Simulation summary

HISS predicts that missing O atom with N added, near the boundary of amorphous Al2O3 on amorphous InGaZnO4 (within non-crystalline Al2O3, 0.6 Å from interface no. 1) (remark: one site in one model; a metastable level in HSE06; the same calculation in HSE06 missed its lab check) has a thermodynamic charge-state transition energy (0/-1) measured from the valence band top of amorphous InGaZnO4 of 2.19 eV.
HISS predicts that V_O + N near the interface of a-SiO2 on a-InGaZnO4 (model 2) (within non-crystalline SiO2, 0.4 Å from interface no. 1) (remark: one site in one model; the same calculation in HSE06 missed its lab check) has a thermodynamic charge-state transition energy (+1/0) measured from the valence band top of amorphous InGaZnO4 of 1.58 eV and a thermodynamic charge-state transition energy (0/-1) measured from the valence band top of amorphous InGaZnO4 of 1.97 eV.
HSE predicts that O_i near the a-HfO2/a-InGaZnO4 interface (d = 1.4 Å from interface 1 into a-InGaZnO4, bonding: 1 O (q = +2), 1 Ga + 3 Zn (q = -2)) (remark: one site in one model; a metastable level; the glass itself may hold the carrier; includes a wider rearrangement of the stack; the defect moves or rebonds away from this site; not converged with the cell's size; this method missed its lab check) has a thermodynamic charge-state transition energy (+2/+1) measured from the valence band top of amorphous InGaZnO4 of 1.86 eV, a (+2/+1) charge transition level below the CBM of amorphous InGaZnO4 of 0.76 eV, a thermodynamic charge-state transition energy (+2/+1) measured from the valence band top of amorphous HfO2 of 1.60 eV and a (+2/+1) charge transition level below the CBM of amorphous HfO2 of 3.95 eV.